{"formula": "V_Si near the interface of SiO₂ on the polar faces of 4H-SiC", "case": "site bound to 4 C in 4H-SiC, 1.3 Å from interface 2, where its (0001̄) carbon face meets SiO₂", "xc": "DFT (r2SCAN)", "remark": "one site in one model; the defect moves or rebonds away from this site; the same calculation in HSE06 missed its lab check", "+2/+1 CTL referenced to the 4H-SiC VBM [eV]": 0.80, "+1/-1 CTL referenced to the 4H-SiC VBM [eV]": 2.12}